{"formula": "GaSI", "sg": "Pmn21", "case": "neutral S vacancy, 36-atom cell", "xc": "r2SCAN+D3(BJ)", "average outward breathing displacement of the defect's nearest neighbours [Å]": -0.346, "maximum displacement of a host atom from its unrelaxed position [Å]": 0.700}
{"formula": "Fe₂LaO₆Sc", "sg": "No. 146", "case": "neutral Sc antisite on the Fe site (site 1 of 2), 40-atom host supercell", "xc": "r2SCAN", "average outward breathing displacement of the defect's nearest neighbours [Å]": 0.047, "maximum displacement of a host atom from its unrelaxed position [Å]": 0.074}
{"formula": "Al₃O₁₂Sc₃W", "sg": "No. 146", "case": "neutral missing Al atom, 38-atom host supercell", "xc": "r2SCAN", "average outward breathing displacement of the defect's nearest neighbours [Å]": 0.385, "maximum displacement of a host atom from its unrelaxed position [Å]": 0.865}
{"formula": "Ba7Sb4O", "sg": "C2/m", "case": "neutral Sb vacancy (8-fold site), 36-atom cell", "xc": "r2SCAN", "average outward breathing displacement of the defect's nearest neighbours [Å]": 0.062, "maximum displacement of a host atom from its unrelaxed position [Å]": 0.286}
{"formula": "C3Se2Cl4", "sg": "P21/m", "case": "neutral Cl vacancy (site 3 of 3), 36-atom cell", "xc": "r2SCAN+D3(BJ)", "average outward breathing displacement of the defect's nearest neighbours [Å]": 0.024, "maximum displacement of a host atom from its unrelaxed position [Å]": 0.538}
{"formula": "Bi₂Hf₃Pd₄Sb₂", "sg": "No. 42", "case": "neutral missing Pd atom, 33-atom host supercell", "xc": "r2SCAN", "average outward breathing displacement of the defect's nearest neighbours [Å]": -0.130, "maximum displacement of a host atom from its unrelaxed position [Å]": 0.193}
{"formula": "La₂O₇TiZr", "sg": "No. 74", "case": "neutral La antisite on the Ti site, 44-atom host supercell", "xc": "r2SCAN", "average outward breathing displacement of the defect's nearest neighbours [Å]": 0.311, "maximum displacement of a host atom from its unrelaxed position [Å]": 0.416}
{"formula": "PdPt", "sg": "No. 187", "case": "neutral Pd antisite on the Pt site, 36-atom host supercell", "xc": "r2SCAN", "average outward breathing displacement of the defect's nearest neighbours [Å]": -0.001, "maximum displacement of a host atom from its unrelaxed position [Å]": 0.005}